r2SCAN+U gives Co2F3O (No. 63) a dNN(Co–O) of 1.74 Å and a dNN(Co–F) of 1.98 Å. r2SCAN predicts that CrLaO6Po (No. 163) has a dNN(Cr–O) of 1.96 Å, a dNN(Po–O) of 2.08 Å and a dNN(La–O) of 2.45 Å. r2SCAN predicts that La2GaAl (P21/m) has a dNN(Ga–Al) of 2.62 Å and a dNN(La–Ga) of 3.26 Å. r2SCAN gives HfNSc (No. 156) a dNN(Hf–N) of 2.23 Å and a dNN(Sc–N) of 2.23 Å.